Computed values

When recoil-free γ-ray resonance absorption by iridium-193 in AuIr(SO4)2 (space group C2/m) is calculated with r2SCAN, the quadrupole splitting (Ir) is 1.00 mm/s, the field gradient Vzz (Ir) is 6.48 ×10²¹ V/m² and the field gradient's asymmetry (Ir) is 0.10.
When recoil-free γ-ray resonance absorption by gold-197 in Sr3Au2Al7 (space group R-3m) is calculated with r2SCAN, the quadrupole splitting (Au) is -1.88 mm/s, the field gradient Vzz (Au) is -17.7 ×10²¹ V/m² and the field gradient's asymmetry (Au) is 0.00.
We ran r2SCAN on the 197Au Mössbauer spectrum of Ca3AuSn3Ge2 (space group P-62m) and found that its quadrupole splitting (Au) is -0.64 mm/s, its field gradient Vzz (Au) is -6.02 ×10²¹ V/m² and its field gradient's asymmetry (Au) is 0.00.
When recoil-free γ-ray resonance absorption by iridium-193 in SmIrSi3 (space group I4mm) is calculated with r2SCAN, the quadrupole splitting (Ir) is -1.55 mm/s, the field gradient Vzz (Ir) is -10.1 ×10²¹ V/m² and the field gradient's asymmetry (Ir) is 0.00.
When recoil-free γ-ray resonance absorption by gold-197 in Ba3Pt8Au (space group R3m) is calculated with r2SCAN, the quadrupole splitting (Au) is -0.33 mm/s, the field gradient Vzz (Au) is -3.08 ×10²¹ V/m² and the field gradient's asymmetry (Au) is 0.00.
When the 197Au Mössbauer spectrum of LaAuIn3 (space group I4mm) is calculated with r2SCAN, the quadrupole splitting (Au) is -0.50 mm/s, the field gradient Vzz (Au) is -4.71 ×10²¹ V/m² and the field gradient's asymmetry (Au) is 0.00.
We ran r2SCAN on recoil-free γ-ray resonance absorption by gold-197 in BaAu2Si2 (space group Fddd) and found that its quadrupole splitting (Au) is 4.11 mm/s, its field gradient Vzz (Au) is 37.3 ×10²¹ V/m² and its field gradient's asymmetry (Au) is 0.49.
When the 197Au Mössbauer spectrum of Pt3AuBe2 (space group P4/mmm) is calculated with r2SCAN, the quadrupole splitting (Au) is 0.38 mm/s, the field gradient Vzz (Au) is 3.55 ×10²¹ V/m² and the field gradient's asymmetry (Au) is 0.00.
When recoil-free γ-ray resonance absorption by iridium-193 in Zr3IrAl3 (space group Cmcm) is calculated with r2SCAN, the quadrupole splitting (Ir) is 3.62 mm/s, the field gradient Vzz (Ir) is 20.9 ×10²¹ V/m² and the field gradient's asymmetry (Ir) is 0.87.
We ran r2SCAN on recoil-free γ-ray resonance absorption by iridium-193 in Ba2Rh3Ir2B4 (space group Fmmm) and found that its quadrupole splitting (Ir) is 5.31 mm/s, its field gradient Vzz (Ir) is 34.4 ×10²¹ V/m² and its field gradient's asymmetry (Ir) is 0.05.
We ran r2SCAN on the 197Au Mössbauer spectrum of Sc4AuGaC2 (space group P-6m2) and found that its quadrupole splitting (Au) is 2.29 mm/s, its field gradient Vzz (Au) is 21.6 ×10²¹ V/m² and its field gradient's asymmetry (Au) is 0.00.
When recoil-free γ-ray resonance absorption by gold-197 in Rb2AuBr5 (space group I4mm) is calculated with r2SCAN+rVV10, the quadrupole splitting (Au) is -0.32 mm/s, the field gradient Vzz (Au) is -3.04 ×10²¹ V/m² and the field gradient's asymmetry (Au) is 0.00.
We ran r2SCAN on the 197Au Mössbauer spectrum of Pt3Ag3Au (space group P63/m) and found that its quadrupole splitting (Au) is 0.81 mm/s, its field gradient Vzz (Au) is 7.63 ×10²¹ V/m² and its field gradient's asymmetry (Au) is 0.00.
When recoil-free γ-ray resonance absorption by gold-197 in BaPtAuAs2 (space group P4/nmm) is calculated with r2SCAN, the quadrupole splitting (Au) is -0.24 mm/s, the field gradient Vzz (Au) is -2.26 ×10²¹ V/m² and the field gradient's asymmetry (Au) is 0.00.
When recoil-free γ-ray resonance absorption by gold-197 in TiTaAu (space group P4/nmm) is calculated with r2SCAN, the quadrupole splitting (Au) is -1.93 mm/s, the field gradient Vzz (Au) is -18.1 ×10²¹ V/m² and the field gradient's asymmetry (Au) is 0.00.
When recoil-free γ-ray resonance absorption by iridium-193 in NiIrF6 (space group P-31c) is calculated with r2SCAN, the quadrupole splitting (Ir) is 6.54 mm/s, the field gradient Vzz (Ir) is 42.4 ×10²¹ V/m² and the field gradient's asymmetry (Ir) is 0.00.